Calculated properties

Calculations on the etch step (*N)Si(OH)3 + H2O(g) → *NH + Si(OH)4(g) (H2O breaking the last Si-N back bond; once the site has reacted with 2 H2O) on NH₂/NH-terminated a-Si₃N₄ (4.3 NH₂ nm⁻², 4.3 NH nm⁻²) (at the Si that starts bonded to O at 1.62, O at 1.64, O at 1.64 and N at 1.75 Å, whose 1.75 Å bond breaks, 1.16 nm² cell) with transition-state theory on r²SCAN+rVV10 (remark: this method missed its lab check on barriers; its edge-sharing tetrahedra may be unusually reactive; one patch of a glass that a learned potential made; one site of one small amorphous model; the surface is metastable, as it has a lower form) yield a log10 of the rate constant of crossing the barrier in s⁻¹ (from the adsorbed state, 25 °C) of -14.3, a log10 of the rate constant of crossing the barrier in s⁻¹ (from the adsorbed state, 250 °C) of -3.0 and a log10 of the rate constant of crossing the barrier in s⁻¹ (from the adsorbed state, 600 °C) of 3.1.